DFT results

Calculations on technetium replacing indium (TcIn) in bixbyite In2O3 in Ia-3, no. 206 (charge +3, spin 1/2, on the In site with 6 O at a mean 2.19 Å, about C2 symmetry, nucleus: In with 5 O at 2.12 to 2.18 Å, 3.49 Å from the atom with the most spin, mean of 2 alike) with DD-PBE0 on HSE06 geometries yield a quadrupolar coupling constant C_Q of ¹¹⁵In of 229 MHz and a local spin population from Voronoi analysis of 0.002 electrons.